Ti (0001) (P63/mmc) on a WSe2 (0001) (P63/mmc) substrate
functional: r2SCAN+rVV10
remark: this method failed a lab check: work of separation
W_sep: 1.47 J m⁻²

CaTi2O4 (001) (Cmcm) on a Nb2C (100) (Pnma) substrate
functional: r2SCAN+rVV10
W_sep: 3.53 J m⁻²
smallest cross-interface atomic separation: 2.13 Å
Φ(CaTi2O4) − Φ(Nb2C): -0.61 eV

interface between Ag (111) and BaF2 (111)
functional: r2SCAN+rVV10
interfacial distance: 2.63 Å

Ge/Si(001) heterojunction with N on an interfacial Ge or Si site, 1.69×10¹⁴ per cm²
functional: DFT-r2SCAN
remark: another sort of site lies lower
energy on the substitutional site in the interior of Si relative to the main interface site: 0.04 eV
energy of an interstitial in bulk Si relative to the main interface site: -0.16 eV
energy change on moving the solute from the main interface site to a substitutional site in the 6th Si atomic layer: 0.08 eV
E(Si site, 3rd atomic layer of Si) − E(main interface site): 0.00 eV
energy difference, interfacial interstitial minus principal interface site: -0.23 eV
solute energy relative to the main interface site (Si site, second atomic layer on the Si side): 0.00 eV

NiGe/GaAs (001)
functional: r2SCAN with HSE06 band edges
remark: this method failed a lab check: a barrier's change between two contacts on one III–V crystal; this method failed a lab check: a barrier's change between two nitrides or other such compounds on Si or Ge
n-type Schottky barrier height: 0.67 eV
p-type Schottky barrier height: 0.56 eV

P-3m1 SrMg2As2(0001) on F-43m GaAs(110)
functional: r2SCAN+rVV10
W_sep: 0.71 J m⁻²
smallest cross-interface atomic separation: 2.52 Å
dipole potential step across the interface: -1.23 eV

LuMg (100) (Pm-3m) on a GeAsSe (001) (Pnna) substrate
functional: r2SCAN+rVV10
smallest cross-interface atomic separation: 2.60 Å
dipole potential step across the interface: -2.00 eV

Y2GeO5 (20-1) (C2/c) on a Si (110) (Fd-3m) substrate
functional: r2SCAN+rVV10
W_sep: 1.50 J m⁻²
smallest cross-interface atomic separation: 1.68 Å
dipole potential step across the interface: -1.95 eV

largely disordered Hf3Be in contact with a-HfO2, with 7 O/nm² at the interface
functional: DFT-r2SCAN
remark: a learned potential made the glass; this method failed its lab check
effective work function: 3.522 eV

interface between Ce (001) and TaSi2 (10−11)
functional: r2SCAN+rVV10
remark: this method failed its lab check
W_sep: 2.90 J m⁻²
adhesion work (no more than twice the surface energy of the metal): 2.90 J m⁻²
Young contact angle θY: 10 degrees

WIr/Si (001)
functional: r2SCAN with HSE06 band edges
remark: this method failed its lab check
n-type Schottky barrier height: 0.62 eV
p-type Schottky barrier height: 0.50 eV

interface between CoAl (110) and NaF (110)
functional: r2SCAN+rVV10 with HSE06 band edges
n-type Schottky barrier height: 2.67 eV